| Crystal | Symmetry | Case | Theory | Result |
|---|---|---|---|---|
| WS2 | - | sheet | MACE-MPA-0 (machine-learned potential) | lowest optical phonon at the zone centre (negative if imaginary) 262.2 cm⁻¹ |
| MnFeCo3Ni3 | Pmm2 | - | PET-OMat-S (machine-learned potential) | lowest optical phonon at the zone centre (negative if imaginary) 149.7 cm⁻¹ |
| Al4AsPSb2 | Pm | - | DFT (PBEsol) | lowest optical phonon at the zone centre (negative if imaginary) 56.89 cm⁻¹ |
| B2NP | P3m1 | +2% axial strain in the [0001] direction | DFT (PBEsol) | lowest optical phonon at the zone centre (negative if imaginary) 275.6 cm⁻¹ |
| cubic perovskite BaO3Zr | - | -2.4% axial strain in the [111] direction | revPBE | lowest optical phonon at the zone centre (negative if imaginary) 94.59 cm⁻¹ |
| β-LiAl | Fd-3m | - | DFT (PBEsol) | lowest optical phonon at the zone centre (negative if imaginary) 272.6 cm⁻¹ |
| BaHfN2 | R3m | ε_biax = +1.2% in the (0001) plane | DFT (PBEsol) | lowest optical phonon at the zone centre (negative if imaginary) 72.26 cm⁻¹; mean electronic relative permittivity 7.082 |
| HfSe8SnZr2 | I-4 | - | MACE-MPA-0 (machine-learned potential) | lowest optical phonon at the zone centre (negative if imaginary) 32.24 cm⁻¹ |
| wurtzite AlAs | P63mc | - | PBE+D3(BJ) | lowest optical phonon at the zone centre (negative if imaginary) 66.85 cm⁻¹ |
| Ge3In2Li2O12Si | P1 | - | MACE-MPA-0 (machine-learned potential) | lowest optical phonon at the zone centre (negative if imaginary) 88.50 cm⁻¹ |
| ordered AlP0.25As0.75 | R3m | ε_biax = -1.5% in the (0001) plane | DFT (PBEsol) | lowest optical phonon at the zone centre (negative if imaginary) 57.15 cm⁻¹; mean electronic relative permittivity 9.150; long-wavelength refractive index (mean over directions) 3.025; birefringence (extraordinary less ordinary index) 0.025 |
| As2Li3O6Sb | C2/m | - | MACE-MPA-0 (machine-learned potential) | lowest optical phonon at the zone centre (negative if imaginary) -295.3 cm⁻¹ |
| H2Sr | Fm-3m | - | DFT (PBEsol) | lowest optical phonon at the zone centre (negative if imaginary) 627.3 cm⁻¹ |
| HfZrN2 | P4/mmm | +1.6% biaxial strain in the (001) plane, other dimensions held | PET-MAD-S 1.6 (machine-learned potential) | lowest optical phonon at the zone centre (negative if imaginary) 144.0 cm⁻¹ |
| V2CoNiSi8 | R3m | - | SevenNet-l3i5 (machine-learned potential) | lowest optical phonon at the zone centre (negative if imaginary) 101.4 cm⁻¹ |
| NbNiSi | F-43m | - | DFT-LDA | lowest optical phonon at the zone centre (negative if imaginary) 266.2 cm⁻¹ |